Calculated properties

1. Rh4GaAs [Pmc21]: r2SCAN meta-GGA real part of the dielectric constant at a wavelength of 633 nm -2.8, Im(ε) at 633 nm 26
2. Sr2IrCu3Ga4 [P-4m2]: r2SCAN meta-GGA density of states at the Fermi level with spin-orbit coupling 0.48 per eV per atom
3. Tl5Ca3Cl12 [P-62m]: r2SCAN+rVV10 Bader partial charge averaged over Tl sites 0.81 e, Bader partial charge averaged over Ca sites 1.59 e, Bader partial charge averaged over Cl sites -0.74 e
4. Tl3Pm2YSe6 [C2/m]: r2SCAN+rVV10 Tl 6s orbital occupancy per atom 1.9, centroid of the occupied Tl 6s PDOS (E_VBM = 0) -4.90 eV, Tl 6p orbital occupancy per atom 0.9, Pm 5d orbital occupancy per atom 1.8, Y 4d orbital occupancy per atom 1.8, Se 4p orbital occupancy per atom 4.6
5. Pt12In3Sb [P4/mmm]: r2SCAN meta-GGA atomic volume 16 Å^3/atom
6. Tl4PbTe3 [I4/mcm]: r2SCAN+rVV10 hull distance 0.0 meV atom⁻¹, atomisation energy per atom 2.90 eV/atom, density 9.05 g cm⁻³, formation enthalpy with spin-orbit coupling -0.326 eV/atom [observed: density 9.07 g/cm³ (tetragonal, experimental density)]
7. Y2GaBi [Cmcm]: r2SCAN+rVV10 Y 4d orbital occupancy per atom 1.9, Ga 4s orbital occupancy per atom 1.1, centre of gravity of the occupied Ga 4s states with respect to the Fermi energy -6.17 eV, Ga 4p orbital occupancy per atom 2.5, centre of gravity of the occupied Ga 4p states with respect to the Fermi energy -1.85 eV, Bi 6s orbital occupancy per atom 1.6
8. SrFeO3 [C2221]: HSE06 hybrid DFT highest Fe on-site moment magnitude within atom-centered spheres 3.31 Bohr magnetons, highest O on-site moment magnitude within atom-centered spheres 0.14 Bohr magnetons [observed: SrFeO3 (Pm-3m): ordered moment 0.3 μB (for O, approximate value, neutron diffraction); SrFeO3 (cubic perovskite, Pm-3m): ordered moment 2.7 μB (for Fe, spiral order, near-stoichiometric oxygen)]
9. KTlCrO4 [Cmcm]: r2SCAN meta-GGA Bader partial charge averaged over K sites 0.89 e, Bader partial charge averaged over Tl sites 0.87 e, Bader partial charge averaged over Cr sites 2.15 e, Bader partial charge averaged over O sites -0.98 e
10. ScCo3Ru3P4 [P-6m2]: r2SCAN meta-GGA largest spin magnetic moment in an atom-centered sphere 0.76 Bohr magnetons
11. GaNbO4 [C2/m]: r2SCAN meta-GGA magnitude of the Nb quadrupole coupling constant 23.3 MHz, highest nuclear quadrupole resonance frequency of niobium 3.82 MHz
12. Li3Mg2TaO6 [C2/m]: r2SCAN + spin-orbit coupling valence-band spin-splitting energy 0.00 meV, valence-band linear Rashba/Dresselhaus spin-splitting coefficient 0.00 eV Å, conduction-band spin splitting 0.00 meV, spin-splitting parameter α of the conduction band 0.00 eV Å
13. MgFe3(P2O7)2 [P21/c]: r2SCAN+U minimum P–O interatomic distance 1.50 angstrom, minimum Fe–O interatomic distance 2.01 angstrom, minimum Mg–O interatomic distance 2.17 angstrom
14. PdPtIn [C2/m]: r2SCAN meta-GGA bulk elastic modulus 169 GPa
15. YFeAl2 [Cmcm]: r2SCAN + spin-orbit coupling magneto-crystalline anisotropy energy density K_MCA 0.41 MJ/m³, anisotropy energy E_ani 0.19 meV per magnetic atom, magnetic anisotropy field HK 3.1 T, magnetic hardness parameter √(K/(μ₀M_s²)) 2.15, theoretical (BH)_max 22 kJ/m³, spin magnetization 0.34 T
16. N2H4·H2O [P3121]: r2SCAN+rVV10 conduction-band density-of-states effective mass 1.2 m_e, effective density of states for electrons at T = 300 K 3.4e+19 cm⁻³, energy separation between the two lowest conduction bands 0.87 eV, hole eff. mass 8.5 m_e, valence-band density-of-states effective mass 14 m_e, Nv at 300 K 1.3e+21 cm⁻³